Simulation summary

Crystal, Case, Method, Remark, "Relaxation energy (charge +1, from the geometry of charge +2) [eV]"
ZnO, "point defect Pd_Zn, total magnetic moment 2 μB for q = +2 and 3 μB for q = +1", DD-r²SCAN, a lower electronic state was found; such values missed their lab check, 1.66